reaction Mo(PhEt)2* + O* → Mo(cyclo[C(CHCH3)CHCHCHCHCH])(PhEt)* + OH* on Mo(110), PhEt: ethylbenzene
functional: rev-vdW-DF2
remark: this method missed its lab check
E_TS − E_IS, with the reactants adsorbed separately as the initial state: 1.31 eV

bare Ir(111), C atom (bonded to 3 C and Pt) of intact adsorbed Pt(MeCp)Me3, coverage 0.98 per nm²
functional: r2SCAN on r2SCAN+rVV10 geometries
net Bader charge of the carbon atom in the ground state: -0.12 e
Bader charge of C with the core hole (hole charge included): -1.20 e
change in adsorbate Bader electron population from the ground state to the core-hole state (overestimates electron transfer): 0.82

zinc-blende GaP (F-43m), O on P's site next to Si on Ga's site, in its lowest form at each charge
functional: DD-r2SCAN
remark: the pair may not be bound; not checked against measurements
(+2/0) thermodynamic transition level above the valence band edge: 0.89 eV
pressure coefficient of the (+2/0) transition level relative to the valence band maximum: -44 meV/GPa
shift per unit pressure of the (+2/0) trap depth measured from the conduction band edge, E_C − E_T: 26 meV/GPa

HF-modified Si(100) (5.1 HF nm⁻² added to the bare p(2×2) buckled-dimer surface), recoil ejection of SiF2 from the surface, entire SiF2 fragment knocked perpendicularly away from the surface, initially held by 2 Si–Si bonds with its Si atom 1.37 Å lower than the highest atom, lateral cell area 1.18 nm², 0 K
functional: r2SCAN
remark: this method missed its lab check on differences between elements' cohesive energies
ΔE for removal of neutral SiF2 to infinity (all atoms frozen): 3.60 eV

bare β-Si3N4 (0001) surface, O atom (bonded to C, and to Si of the surface; accepting an H bond from O) of intact adsorbed acetylacetone (enol), adsorbate coverage of 0.67 per nm²
functional: r2SCAN+rVV10
remark: the surface is metastable, as it has a lower form; at best metastable, as a reacted form is lower
bond distance R(O–C): 1.52 angstrom
length of the O-Si bond to the substrate: 1.70 angstrom
H-bond distance as acceptor, measured to the H on the donor O: 1.50 angstrom
vertical distance above the highest heavy atom of the adsorbate-free surface: 1.2 angstrom

single Rh adatom on a 2-ML pseudomorphic Cu film on Rh(111)
functional: PBEsol
remark: the added element's arrangement is assumed
distance to the closest Cu atom at the transition state for the easiest surface hop: 2.36 angstrom
adatom height at the transition state of the easiest hop, relative to the clean surface's outermost atom: 1.62 angstrom
q_Bader at the saddle point of the easiest hop: -0.23 e
absolute value of the Hirshfeld-projected spin moment on the adatom, easiest-hop TS: 0.00 μB

InGaZnO4 in the amorphous phase, Zn atom (with a share of the trapped electrons; neighbours O at 1.96, 1.98 and 2.18 Å; nearest metal In at 2.78 Å; 4.15 Å from the defect) at interstitial H (charge -1; as a hydroxyl; nearest metals Zn at 2.4 Å, Ga at 2.5 Å, Ga at 2.7 Å, Zn at 2.9 Å and Zn at 2.9 Å)
functional: LAK on r2SCAN geometries
remark: such values missed their lab check; a learned potential made the glass; it may ionize in a larger cell; metals trap two of the electrons, and in HSE06 such forms are almost never as stable as charge +1
⁶⁷Zn quadrupolar coupling constant C_Q: 24.1 MHz
asymmetry parameter η of the electric field gradient tensor: 0.45

near-interface oxygen vacancy in a-Al2O3/a-InGa3Zn2O8, layer: amorphous InGa3Zn2O8, distance from interface 1: 4.9 Å, bonded atoms: 1 Ga + 1 In + 1 Zn
functional: HISS
remark: one site in one model; the glass itself may hold the carrier; a lower structure may be missing; the same calculation in HSE06 missed its lab check
trap energy E_T − E_V for the +2/0 transition, with respect to the a-InGa3Zn2O8 valence band: 3.31 eV

Pca2₁ Hf0.5Zr0.5O2 with 6.25% Si on the cation sites, (111) epitaxial film, biaxial strain of 0%, alloy modelled by one Hf15Zr15Si2O64 SQS, spatially uniform switching by oxygen transit through the metal planes, via Pbcm
functional: r2SCAN+rVV10
remark: this method missed its lab check; real films switch at far lower fields
homogeneous-switching coercive field from the path's steepest slope, forward: 18.5 MV/cm
E_c,int from the path's maximum slope, backward direction: 19.6 MV/cm

Si–O bond-breaking reaction in the etching of SiO2 by aqueous HF2⁻ with NH4⁺, modeled by the Si(OH)2F-OSi(OH)3 cluster, 3 extra explicit H2O, [preassociated etchant] = 1 M, associative mechanism
functional: PBE0-D3(BJ)/SMD//B3LYP-D4
remark: this method missed its lab check; in ωB97M-V/SMD it lies below a neighboring minimum, so is no barrier from that side
Gibbs free energy change from the isolated reactants to the second transition state (involving 2 H transfers) at 25 °C: 35.9 kJ mol⁻¹

α-cristobalite SiO2(101) with 4.9 Si-H per nm², etch step (*O)3SiH + HF(g) + H2O(g) → (*O)3SiF + H2(g) + H2O(g) (HF replacing H, with H2O as the proton's relay), 1.63 nm² surface cell
functional: HSE06-D3(BJ)//r2SCAN+rVV10 with a ωB97M-V cluster correction
remark: not checked against measurements
co-adsorption energy of the two reactant molecules (negative if bound): -0.72 eV
reaction energy from separated reactants to separated products: -1.41 eV
ΔE (separated reactants → adsorbed products): -1.65 eV
product desorption energy (total for both gas molecules): 0.24 eV

wurtzite GaN with Gd on 8.33% of the cation sites, (0001) film at -1% biaxial strain, one quasi-random Ga44Gd4N48 cell, single domain
functional: r2SCAN+rVV10
remark: not checked against measurements
elastic constant C11: 332 GPa
elastic constant C12: 147 GPa
elastic constant C13: 114 GPa
elastic constant C33: 353 GPa
elastic constant C44: 82 GPa

a free-standing (010) film of 6 cation layers cut from monoclinic (P21/c) HfO2, with 1 NH3 taken up on each face per 26 Å² cell
functional: LDA on r2SCAN+rVV10 geometries
remark: not checked against measurements
surface energy σ (mean of both faces, relative to the crystal and free NH3 at 0 K): 0.91 J m-2
E_form from bulk monoclinic P21/c and free molecular NH3 at 0 K: 248.8 meV per cation
adsorption energy per NH3 relative to the bare film (negative if favorable): -1.357 eV

fluorite CaF2, O(F) defect
functional: HSE06
remark: not checked against measurements
minimum stable charge state: -1 e

reaction WH2Cl4(g) + e⁻ → WHCl4⁻(g) + H(g)
functional: r2SCAN-D4//ωB97X-D3(BJ)
remark: not checked against measurements
thermochemical threshold at 0 K: -0.86 eV

rutile TiO2 with 1 Ge for Ti in 8 formula units, (110) film clamped to the lattice of MoO2, space group Cm, the ideal rutile cell's axes a ≤ b
functional: r2SCAN+rVV10
remark: this method missed its lab check; for one orientation of the dopants; r2SCAN+rVV10 missed a lab check of how strain shifts anatase's soft mode; undoped rutile TiO2 comes out much too soft
soft TO mode frequency for E ∥ a: 132 cm^-1
soft-mode wavenumber along b: 132 cm^-1
c-axis soft-mode frequency: 149 cm^-1
soft-mode dielectric strength normalised to the sum over all polar phonons (E ∥ a): 0.13
relative contribution of the soft mode to the lattice dielectric constant along b: 0.13
relative contribution of the soft mode to the lattice dielectric constant along c: 0.24

fragmentation of adsorbed Mo(CO)2 into Mo(CO) and CO adspecies on Si-terminated Mo3Si(110)
functional: rev-vdW-DF2
remark: this method puts whole depositions too far uphill
ΔE_r (each adsorbed species calculated separately): 0.11 eV

clean Ge(001)-(2×1) apart from the reaction site, reaction CH3* + H* → CH4(g) (recombinative desorption) at the two atoms of one dimer (Ge-CH3 and Ge-H), 2.56 nm² surface cell
functional: r2SCAN+rVV10
TS distance between the C and H atoms that become bonded: 1.45 angstrom
transition-state interatomic distance of the Ge–C bond broken in the reaction: 2.22 angstrom
transition-state interatomic distance of the Ge–H bond broken in the reaction: 1.94 angstrom
lower bound on the TS imaginary frequency: 1364 cm^-1

CsCl-type RuAl(110) with an ordered adlayer of one O atom per primitive surface cell, primitive surface cell
functional: LAK + Boltzmann transport
remark: the same calculation in r2SCAN missed its lab check on pure metals; the layer's order was imposed; the layer has no moiré or disorder to scatter from
1 − p, with p the Fuchs specularity parameter (0 for specular reflection): 0.428
direction-averaged (ρ − ρ_bulk)·d per surface of a thick film: 4.69 μΩ cm nm
excess resistivity × film thickness per surface, thick-film limit, for current flow along [001]: 0.42 μΩ cm nm
excess resistivity × film thickness per surface, thick-film limit, for current flow along [1-10]: 9.04 μΩ cm nm

the reaction RuCl2(CO)2* → RuCl2(CO)* + CO* on Ru(0001) precovered with 9.8 O per nm², 1.02 nm² cell
functional: rev-vdW-DF2
remark: this method missed its lab check on clean surfaces' barriers; the barrier may be too high, as the path starts above the reactants' lowest state
activation barrier relative to the adsorbed reactant: 0.98 eV
TS energy shift, covered minus clean surface, gas-referenced: 2.95 eV

amorphous indium gallium zinc oxide with an atomic ratio of In:Ga:Zn = 3:1:2, In atom (bonded to 5 O at 2.07 to 2.34 Å), quenched sample no. 6, free of defects
functional: LAK on r2SCAN geometries
remark: such values missed their lab check, which had only other elements; a learned potential made the glass; the sign means little, as η is near 1
¹¹⁵In C_Q: 178 MHz

P(CH3)3(ads) → P(CH3)2(ads) + CH3(ads) on Al-terminated theta-CuAl2(001)
functional: optB88-vdW//rev-vdW-DF2
remark: the same calculation in rev-vdW-DF2 missed its lab check
activation barrier relative to the adsorbed reactant: 1.61 eV
transition-state energy referenced to the vapor-phase reactant: 0.39 eV

amorphous In-Ga-Zn oxide (In:Ga:Zn = 5:1:6), O atom (bonded to 2 In and 2 Zn; 3.01 Å from the defect) at interstitial H (charge -1; as H on metal; nearest metals In at 1.8 Å, Zn at 2.2 Å, Zn at 2.5 Å, Zn at 3.2 Å and In at 3.3 Å)
functional: HSE06 on r2SCAN geometries
remark: such values missed their lab check; a learned potential made the glass; usually not the lowest form at this charge
nuclear quadrupole coupling constant C_Q of ¹⁷O: 2.80 MHz

bare AlN(10-10), Cl atom (in ClMoO2; bonded to Mo, and to Al of the surface) of reacted MoO2Cl2 (split into ClMoO2 (on Al and N) and Cl (on Al)), coverage 1.08 per nm²
functional: HSE06 ΔSCF on r2SCAN+rVV10 geometries
remark: its lab check passed, but had no case like this; other products may be lower
Cl 2p3/2 XPS binding energy referred to the vacuum level of the surface before adsorption and calibrated to a single measured peak: 203.59 eV

stack of HfO2/SiO2 on Si0.5Ge0.5(001) strained to Si, interface 3, the second interface of SiO2 with HfO2
functional: r2SCAN
remark: one small model of the interface; the alloy is an ordered stand-in; the same calculation in HSE06 missed its lab check
valence band maximum of amorphous SiO2 relative to that of amorphous HfO2: -0.55 eV
CBO, CBM of a-HfO2 minus CBM of a-SiO2: -1.37 eV

Cl_O defect in a-In-Ga-Zn-O with a cation ratio of In:Ga:Zn = 4:2:3, mean over sites, E_F = E_CBM, vs. ½Cl2 and ½O2
functional: r2SCAN
remark: a learned potential made the glass; not checked against measurements
E_f (q = +1): 1.48 eV

reactant complex of the gas-phase ligand exchange Cu(acac)2 + SiH3N(CH3)2 → Cu(N(CH3)2)(acac) + SiH3OC(CH3)(CHC(CH3)(O)), doublet; acac: acetylacetonate
functional: ωB97X-D3(BJ)
r_Cu–O (bond cleaved in the reaction): 1.95 angstrom
Mayer bond index of the Cu-O bond that the reaction cleaves: 1.11
r_Si–N (bond cleaved in the reaction): 1.75 angstrom
Mayer bond index of the Si-N bond that the reaction cleaves: 0.98
d(Cu–N) for the bond formed by the reaction: 2.40 angstrom
bond order (Mayer) of the Cu–N bond formed on going from reactants to products: 0.14

amorphous ternary oxide containing indium and gallium in a mole ratio of 3 to 1, In atom (bonded to 5 O; to 6 O without the defect; 2.15 Å from the defect) at an O vacancy (charge 0; the missing O was bonded to 3 In; nearest metals In at 1.7 Å, In at 2.0 Å, In at 2.1 Å, In at 3.7 Å and In at 3.7 Å)
functional: r2SCAN
remark: such values missed their lab check, which had only other elements; a learned potential made the glass; the structure isn't a minimum in HSE06; it may ionize in a larger cell
¹¹⁵In C_Q: -159 MHz
asymmetry parameter η of the electric field gradient tensor: 0.67

gaseous Si2Cl6, name: hexachlorodisilane (HCDS)
functional: binary-encounter-Bethe (BEB) theory on Hartree-Fock orbitals with an ωB97M-V threshold
remark: not checked against measurements
100 eV total electron ionisation (EI) cross-section: 21.4 Å²
200 eV total electron ionisation (EI) cross-section: 16.6 Å²
500 eV total electron ionisation (EI) cross-section: 9.49 Å²
1000 eV total electron ionisation (EI) cross-section: 5.69 Å²

the gas-phase reaction SiMe3(NH2) → SiMe2(NH2) + Me
functional: a collision-limit estimate on PBE0-D3(BJ)
remark: not checked against measurements
log10(k∞,max/s⁻¹) at 200 °C: -22.1
log10(k∞,max/s⁻¹) at 300 °C: -15.0
log10(k∞,max/s⁻¹) at 400 °C: -10.1

TiCr2 (Fd-3m)
functional: HSE06
remark: not checked against measurements; this method has a lower state, which isn't used
A_FS (sum of spin-up and spin-down): 22.6 Å⁻²
average Fermi velocity: 6.14 ×10⁵ m/s
N(E_F): 0.318 states/(eV atom)

TiH(NH2)Cl on the N/Ti-terminated (100) surface of TiN
functional: rev-vdW-DF2
nearest-neighbour Ti_ads–N_surf distance: 1.92 angstrom
shortest adsorbate-surface Ti-Ti bond length: 2.91 angstrom
nearest-neighbour Cl_ads–Ti_surf distance: 2.72 angstrom
nearest-neighbour H_ads–Ti_surf distance: 1.92 angstrom
nearest-neighbour N_ads–Ti_surf distance: 2.25 angstrom
Ti–Cl bond distance in the adsorbate: 2.32 angstrom